Calculated properties

PET-OMat-S (machine-learned potential) predicts that trigonal molybdenum tantalum niobium carbide (MoTa3Nb2C3) [P3m1] (remark: without LO-TO splitting) has a highest zone-center phonon of 641 cm-1.
PBEsol predicts that Cs2PtCl2Br2 [Pmm2] (-1% biaxial strain in the (001) plane) (remark: without LO-TO splitting) has a highest zone-center phonon of 314 cm-1.
PBEsol gives monoclinic calcium gallium antimonide (Ca3Ga2Sb4) [C2/c] (remark: without LO-TO splitting) a highest zone-center phonon of 220 cm-1.
PBEsol predicts that cubic Cs3OI [Pm-3m] (remark: without LO-TO splitting) has a highest zone-center phonon of 71 cm-1.
PBEsol predicts that β-MoGe2 (remark: without LO-TO splitting) has a highest zone-center phonon of 265 cm-1.
HISS predicts that NaZn2AlTe4 [I-42m] (remark: without LO-TO splitting) has a highest zone-center phonon of 325 cm-1.
r2SCAN gives triclinic ordered Cs0.5K0.5SbS0.5Se1.5 [P1] (remark: without LO-TO splitting) a highest zone-center phonon of 323 cm-1.
r2SCAN predicts that hexagonal beryllium oxide (BeO) [P6_3/m] (P = 3 GPa) (remark: without LO-TO splitting) has a highest zone-center phonon of 1077 cm-1. In the lab, BeO (bromellite, P63mc) at ambient pressure shows a highest zone-centre phonon of 1097 cm⁻¹ (Raman).
PBEsol predicts that LuSc2InN4 [I4/mmm] (remark: without LO-TO splitting) has a highest zone-center phonon of 537 cm-1.
PET-MAD-S 1.6+D3(BJ) (machine-learned potential) predicts that tetragonal potassium copper hydride (KCuH2) [I-42d] (remark: without LO-TO splitting) has a highest zone-center phonon of 1705 cm-1.
HSE12s gives VGaF6 [R-3] (+2.25% biaxial strain in the (0001) plane, other dimensions held) (remark: without LO-TO splitting) a highest zone-center phonon of 693 cm-1.
MACE-MPA-0 (machine-learned potential) gives cubic strontium calcium gold antimonide (SrCaAuSb) [F-43m] (remark: without LO-TO splitting) a highest zone-center phonon of 142 cm-1.